a-HfO2/a-In3GaZn2O8 stack, In atom (bonded to 5 O at 2.06 to 2.16 Å; 2.6 Å from the defect's centre; 3.2 Å into the amorphous In3GaZn2O8 from the interface) at N on O's site with added H (charge +2; 1.6 Å into the amorphous In3GaZn2O8 from the interface) in a stack by HSE06 (remark: one small model of the interface; includes a wider rearrangement of the stack; a lower structure may be missing) => net charge on In from ground-state IAO population analysis 1.21 e
a-Al2O3/a-In3GaZn2O8 stack, In atom (bonded to 5 O at 2.06 to 2.27 Å; 3.3 Å from the defect's centre; 6.6 Å into the amorphous In3GaZn2O8 from the interface) at an O vacancy with added 2 H (charge +2; 6.0 Å into the amorphous In3GaZn2O8 from the interface) in a stack by HSE06 (remark: one small model of the interface; includes a wider rearrangement of the stack; the passivant doesn't stay bonded at the defect) => net charge on In from ground-state IAO population analysis 1.15 e
amorphous Al2O3 on amorphous InGaZnO4, In atom (bonded to 4 O at 2.06 to 2.12 Å; 2.5 Å from the defect's centre; 0.4 Å into the amorphous Al2O3 from the interface) at an O vacancy (charge +2; 2.0 Å into the amorphous Al2O3 from the interface) in a stack by HSE06 (remark: one small model of the interface; includes a wider rearrangement of the stack) => net charge on In from ground-state IAO population analysis 1.31 e
a-HfO2/a-InGaZnO4 stack, In atom (bonded to 4 O at 2.01 to 2.18 Å; 2.4 Å from the defect's centre; 1.5 Å into the amorphous InGaZnO4 from the interface) at an O vacancy with added F (charge +1; 2.6 Å into the amorphous InGaZnO4 from the interface) in a stack by HSE06 (remark: one small model of the interface; includes a wider rearrangement of the stack) => net charge on In from ground-state IAO population analysis 1.17 e
In-terminated InP(001) capped with Al2O3, In atom (bonded to 4 P at 2.55 to 2.56 Å; 9.4 Å into the InP from the interface) in a stack by HSE06 (remark: one small model of the interface) => net charge on In from ground-state IAO population analysis 0.32 e
amorphous HfO2 on amorphous InGa3Zn2O8, In atom (bonded to 5 O at 2.04 to 2.27 Å; 2.3 Å from the defect's centre; 3.4 Å into the amorphous InGa3Zn2O8 from the interface) at an O vacancy (charge +2; 4.1 Å into the amorphous InGa3Zn2O8 from the interface) in a stack by HSE06 (remark: one small model of the interface; includes a wider rearrangement of the stack; atoms move off their sites) => net charge on In from ground-state IAO population analysis 1.23 e
a-Al2O3/a-InGaZn4O7 stack, In atom (bonded to 5 O at 2.04 to 2.40 Å; 6.6 Å into the amorphous InGaZn4O7 from the interface) in a stack by HSE06 (remark: one small model of the interface) => net charge on In from ground-state IAO population analysis 1.08 e
amorphous Al2O3 on amorphous InGa3Zn2O8, In atom (bonded to 6 O at 2.13 to 2.30 Å; 1.2 Å into the amorphous InGa3Zn2O8 from the interface) in a stack by HSE06 (remark: one small model of the interface) => net charge on In from ground-state IAO population analysis 1.22 e
amorphous SiO2 on amorphous InGaZnO4, In atom (bonded to 6 O at 2.07 to 2.32 Å; 2.0 Å into the amorphous InGaZnO4 from the interface) in a stack by HSE06 (remark: one small model of the interface) => net charge on In from ground-state IAO population analysis 1.19 e
HfO2 on In-terminated InP(001), In atom (bonded to 1 H at 1.72 Å, 1 O at 2.16 Å and 2 P at 2.55 to 2.56 Å; 0.5 Å into the InP from the interface) in a stack by HSE06 (remark: one small model of the interface) => net charge on In from ground-state IAO population analysis 0.59 e